Computed values

1. ZrIrSn [F-43m, No. 216]: DFT-r2SCAN real dielectric function ε1(633 nm) 15, optical dielectric constant (imaginary part, 633 nm) 2.5
2. CsNbS4 [C2/c, No. 15]: r²SCAN + spin-orbit coupling spin splitting of the valence band 0.00 meV, valence-band linear Rashba/Dresselhaus spin-splitting coefficient 0.00 eV Å, conduction-electron spin splitting 0.00 meV, CB spin-splitting coefficient α 0.00 eV Å
3. BaAuZn2Ga [I4mm, No. 107]: DFT-r2SCAN CIELAB lightness L* 85, colour parameter a* -1, CIELAB b* (+ yellow, − blue) 3, C*ab 3
4. BaPdAuGe2 [P4/nmm, No. 129]: DFT-r2SCAN average volume per atom 21.8 A^3/atom
5. Sr2ZnZrS5 [Cmc21]: DFT-r2SCAN electron mass parallel to the a-axis 0.26 m0, effective electron mass in the c direction 1.1 m0, electron m* (∥ b) 11 m0
6. Ca4Ni3CoSi8O24 [P2, No. 3]: r²SCAN+U shifted to the HSE06 gap index of refraction at 34° to the a-axis for a wavelength of 589 nm 1.72, n (E ∥ b, λ = 589 nm) 1.74, refractive index n for 589 nm light polarised at 18° to the c axis 1.76
7. Cr3B4 [Immm]: DFT-r2SCAN mean Cr Bader volume 8.7 Å3, mean B Bader volume 7.9 Å3
8. FrUI6 [C2]: r²SCAN+U net magnetization 0.00 μ_B/atom
9. CsGdMgS3 [Cmcm, No. 63]: r²SCAN+rVV10 net magnetization 0.00 μ_B/atom
10. Sr2CoO4 [C2/m, No. 12]: r²SCAN+U first-neighbor distance r(Co–O) 1.78 Å, first-neighbor distance r(Sr–O) 2.45 Å
11. Cs2Cu(SeO4)2 [P-1, No. 2]: DFT-r2SCAN heat of formation -1.17 eV/atom
12. Sr2Ag2TeSF2 [P4mm, No. 99]: DFT-r2SCAN average Bader charge of Ag 0.22 e, average Bader charge of Sr 1.63 e, average Bader charge of Te -0.88 e, average Bader charge of S -1.09 e, average Bader charge of F -0.87 e
13. Sc3AsSe2 [Immm, No. 71]: DFT-r2SCAN occupation n_3d per Sc atom 1.9, EF-referenced center of mass of the occupied Sc 3d partial DOS -3.31 eV, occupation n_4s per As atom 1.6, EF-referenced center of mass of the occupied As 4s partial DOS -11.85 eV, occupation n_4p per As atom 4.1, EF-referenced center of mass of the occupied As 4p partial DOS -3.63 eV
14. Na2Sc3Cl8 [Cm]: DFT-r2SCAN electron effective mass for density of states calculations 6.5 m0, effective density of states for electrons at room temperature 4.2e+20 cm⁻³, separation between the lowest conduction band and the next one of the same spin 0.10 eV, effective mass of a hole (m*h) 9.1 m0, hole density-of-states effective mass 10 m0, valence band effective density of states Nv at room temperature 8.2e+20 cm⁻³
15. LiVSeS [P-3m1, No. 164]: DFT-r2SCAN average volume per atom 16.4 A^3/atom
16. ordered Ni3Sb0.5As0.5 [P4/mmm, No. 123]: DFT-HSE06 largest absolute integrated magnetization in any Ni atomic sphere 0.86 μB, largest absolute integrated magnetization in any As atomic sphere 0.12 μB
17. In4SbTe3 [I4/mmm, No. 139]: r²SCAN+rVV10 plasma frequency 6.13 eV, rms electron group velocity at EF 11.5 ×10⁵ m/s, λ × ρ0 15.4 ×10⁻¹⁶ Ω m², smallest principal plasma frequency 5.73 eV, maximum plasma energy ħω_p 6.33 eV, ρ0λ along the best axis 14.4 ×10⁻¹⁶ Ω m²
18. Hg(AsF6)Cl [C2, No. 5]: DFT-HSE06 calculated min. direct gap 3.79 eV, calculated Eg (with SOC) 3.67 eV, calculated minimum vertical band gap in the presence of SOC 3.75 eV
19. SrMgAgAu2 [I-4m2]: DFT-r2SCAN unscreened Drude plasma frequency ħω_p 5.34 eV, minimum unscreened plasma energy over polarizations 5.02 eV, energy of the lowest plasmon mode 7.47 eV, negative of the ratio of the real to the imaginary part of the permittivity at 633 nm 0.94, percentage of solar radiation absorbed by an opaque slab 28 %, fraction of daylight transmitted by a 10-nm-thick film 37 %
20. Zr4O5N2 [P1, No. 1]: DFT-r2SCAN effective electron mass at 3° to the [1−10] direction 0.78 m0, effective electron mass at 7° to the ab-plane normal 0.96 m0, effective electron mass at 6° to the [110] direction 1.3 m0
21. MgMnWO6 [P4_2nm, No. 102]: r²SCAN+U splitting between the top valence band and the next same-spin band 0.30 eV
22. Y8Sn3SbTe4 [R-3m, No. 166]: r²SCAN+rVV10 Sn-site Vzz 1.15 ×10²¹ V/m², asymmetry parameter η of the Sn EFG tensor 0.28, Sb-site Vzz 2.16 ×10²¹ V/m², asymmetry parameter η of the Sb EFG tensor 0.00, size of the Sb NMR quadrupolar coupling CQ 28.3 MHz, max. NQR freq. (Sb) 8.49 MHz
23. Cu2AsS3 [Cmc2_1, No. 36]: DFT-r2SCAN DOS(EF) 0.56 per eV per atom
24. Pd3CuZn4 [P4/mmm, No. 123]: DFT-r2SCAN occupation n_4d per Pd atom 9.6, EF-referenced center of mass of the occupied Pd 4d partial DOS -3.39 eV, occupation n_3d per Cu atom 9.8, EF-referenced center of mass of the occupied Cu 3d partial DOS -3.42 eV, occupation n_3d per Zn atom 10, EF-referenced center of mass of the occupied Zn 3d partial DOS -7.60 eV